Computed values

| Crystal | Space group | Functional | Result |
|---|---|---|---|
| Sr2AuP | Fm-3m | r²SCAN+rVV10 | density of states effective mass for electrons 1.1 m_e; effective density of states in the conduction band at 300 K 2.9e+19 cm⁻³; energy separation to the next conduction band 1.24 eV; effective mass of holes 0.23 m_e; valence band DOS mass 1.0 m_e; valence-band effective DOS at 300 K 2.5e+19 cm⁻³ |
| TlSnS3 | P-1 | r²SCAN+rVV10 | EFG V_zz (Tl) -3.00 ×10²¹ V/m²; EFG asymmetry parameter η at the Tl site 0.76; EFG V_zz (Sn) -3.48 ×10²¹ V/m²; EFG asymmetry parameter η at the Sn site 0.60 |